DFT results

According to DFT-r2SCAN, monoclinic KCrBr$_3$ [No. 14] has an enthalpy of formation of -1.42 eV/atom.
At the DFT-HSE06 level, CsBiHg2Cl6 [Pc] shows a theoretical direct gap E$_g$^dir of 3.49 eV.